According to r²SCAN-L, RuIrCu2Al2 (Fmm2) has a formation enthalpy of -0.09 eV/atom.
According to r²SCAN, Cl5 Rb2 Sb1 Se1 (#107) (+2.25% [110]/[001] shear strain) has a computed energy gap of 0.25 eV.
At the rMS-RPBEl level, Mn2 Pb1 Si1 Y1 (#107) (same cell size and shape as YMn2GeSi) shows an electronic density of states near the Fermi level (within about 0.2 eV) of 0.441 states/eV per atom, a spin polarization near EF of -18.74 % and a largest local magnetic moment (spin contribution) of 2.030 Bohr magnetons.
According to LDA, Al6 Co1 Ge2 (#189) (ordered, space group P-62m, 42% unlike pairs) has an electronic density of states near the Fermi level (within about 0.4 eV) of 0.405 states/eV per atom.
According to r²SCAN, O5 Sn2 Zn1 (#15) has a crystal density of 5.721 g cm⁻³, an avg. NN distance rNN of 1.960 angstrom, an a-axis lattice constant of 7.795 angstrom, a unit-cell edge length b of 8.605 angstrom, a lattice parameter c of 7.687 angstrom and a conventional unit cell angle β of 120.5 degrees.
At the r²SCAN+rVV10 level, Pb4Cd2O4BrCl3 (P1) (+1.5% biaxial strain in the (010) plane, other dimensions held) shows a direction-averaged hole mass mh (harmonic mean) of 1.475 mₑ, an E_strain of 3.308 meV/atom and an avg. in-plane stress (+ = tension) of 1.568 GPa.
At the MACE-MPA-0 (machine-learned potential) level, Ni3B (I-42m) shows an isotropic shear modulus μ (Hill approximation) of 80.32 GPa, a Young's modulus E in the Hill approximation of 216.5 GPa, an elastic constant C11 of 321.2 GPa, an elastic constant C12 of 232.3 GPa, an elastic constant C13 of 169.8 GPa and an elastic constant C33 of 351.3 GPa.
At the PET-MAD-S 1.6 (machine-learned potential) level, Al1 Pt2 (#62) (under biaxial strain of -2.4% in the (010) plane) shows a mean atomic volume of 14.3 A^3/atom.
According to PBEsol, F6 Hg2 Sn1 (#189) has an electronic density of states near the Fermi level (within about 0.2 eV) of 0.132 states/eV per atom.
At the r²SCAN level, Al4 Ca1 Cu1 Pt1 Sr1 (#5) (C2 ordered phase) shows a mean atomic volume of 20.8 A^3/atom.
At the r²SCAN level, Cs1 H1 Te1 (#11) shows a computed energy gap of 2.90 eV.
According to SevenNet-l3i5 (machine-learned potential), Ca2 Ge3 O8 (#12) has a mean atomic volume of 12.1 A^3/atom.
At the r²SCAN+D3(BJ) level, Pt2 S7 Se3 Sn3 (#156) shows a direction-averaged hole mass mh (harmonic mean) of 1.778 mₑ.
At the LDA level, Ni7Ge (P-6m2) shows a formation enthalpy of -0.14 eV/atom.
According to r²SCAN, Hg2 Se5 Sn1 Zn2 (#160) has a mean atomic volume of 27.9 A^3/atom.
At the r²SCAN+D3(BJ) level, Al3 S1 Se2 (#156) (same cell size and shape as Ga3Se2S) shows a bulk elastic modulus of 38 GPa.
According to LDA+SOC, barium iridate (BaIrO3) (#194) has an electronic density of states near the Fermi level (within about 0.2 eV) of 0.374 states/eV per atom.
According to r²SCAN+D3(BJ), W2VS4Se2 (P3m1) (no spin) (remark: doubtful: it includes the strain energy of another functional's geometry) has a relative energy vs. FM start of 162.2 meV per V atom.
At the r²SCAN level, Fe2 Mn1 (#12) (+3% axial strain along [010] at fixed cross-section) shows a total magnetic moment per atom of 0.00 Bohr magnetons per atom.
According to PBEsol, As2 Ga3 In1 N2 (#8) (at 3 GPa) has a mean atomic volume of 17.0 A^3/atom.
At the PBEsol+DMFT level, Cr6 Fe7 (#166) (under biaxial strain of -1% in the (0001) plane) shows a largest screened d-shell local moment in the paramagnetic phase of 0.567 Bohr magnetons, a maximum instantaneous local moment of a d shell of 2.208 Bohr magnetons and a quasi-particle mass in units of the bare band mass of 1.569.
At the PBEsol+D3 level, BaMgSeSO8 (R3) shows a computed energy gap of 4.33 eV.
At the PBEsol level, Pd5 Ti2 Zr1 (#44) shows a formation enthalpy of -0.66 eV/atom.
According to r²SCAN, Al1 Mo12 Ti1 (#10) (at 6 GPa) has a computed energy gap of 0.00 eV.
At the PBEsol level, Co1 Fe1 (#12) (under biaxial strain of +3% in the (001) plane) shows an a-axis lattice constant of 9.046 angstrom, a unit-cell edge length b of 2.498 angstrom, a lattice parameter c of 4.170 angstrom, a crystal density of 9.335 g cm⁻³, a distance from cobalt to the furthest atom in its first coordination sphere of 2.498 angstrom and a strain perpendicular to the (001) plane of -2.213 %. In experiments on unstrained Co1 Fe1 (phase not stated), the density is 8.3 g/cm³ (Permendur, nominal 50% Co).
According to MACE-MPA-0 (machine-learned potential), Ge1 Os2 P1 Y1 (#107) has an isotropic shear modulus μ (Hill approximation) of 67.58 GPa, a Young's modulus E in the Hill approximation of 177.5 GPa, an elastic constant C11 of 268.0 GPa, an elastic constant C12 of 90.91 GPa, an elastic constant C13 of 118.8 GPa and an elastic constant C33 of 233.9 GPa.
According to MACE-MPA-0 (machine-learned potential), La1 Pd2 Sb1 (#225) has a formation enthalpy of -0.82 eV/atom.
At the HLE17 level, Cd1 N2 Si1 (#122) (under biaxial strain of -2.4% in the (001) plane) shows a computed smallest valence-to-conduction band gap at the same k-point of 2.983 eV.
At the PBEsol level, LaCuAuSn2 (I-4m2) shows an electronic density of states near the Fermi level (within about 0.2 eV) of 0.294 states/eV per atom.
According to LDA, Cr1 P1 Pd1 (#189) (120° spin structure) has a total magnetic moment per atom of 0.00 Bohr magnetons per atom.
At the PET-OMat-S (machine-learned potential) level, titanium oxyfluoride (TiOF2) (#15) (remark: doubtful) shows a mean atomic volume of 14.1 A^3/atom.
According to PBEsol, BaLu2O4 (Fd-3m) has a formation enthalpy of -3.35 eV/atom.